DFT results

HSE06 hybrid DFT run on monoclinic zirconium oxide, Cu replacing Zr (Cu_Zr), charge 0, spin 1/2, about C1 symmetry, nucleus: Cu with 4 O at 1.81 to 1.89 Å, part of the defect, 3.07 Å from the atom with the most spin (remark: transition-metal guests' couplings missed their lab check) finished: principal value of A(⁶³Cu) closest to zero = -0.69 MHz, principal copper-63 hyperfine component of intermediate magnitude = -7.71 MHz, ⁶³Cu hyperfine A-tensor eigenvalue with the largest absolute value = -8.02 MHz, core-polarization contribution to the isotropic hyperfine coupling constant of ⁶³Cu = 0.31 MHz